Calculated properties

Compound & Case & Theory & Remark & Solute segregation energy from its most stable site in bulk Cu to the most favourable segregation site (negative for exothermic segregation) [eV] \\
\hline
Ta at the Σ5 (210)[001] symmetric tilt grain boundary of Cu (fcc) & 1.17 solute atoms per nm² & DFT-r2SCAN & this method missed its lab check & -0.55 \\